First-principles data

Crystal  Case  Method  Widest F–Nb–F angle [degrees]
gaseous NbPhF4⁻  doublet, anion of: tetrafluoro(phenyl)niobium  ωB97X-D3(BJ)  179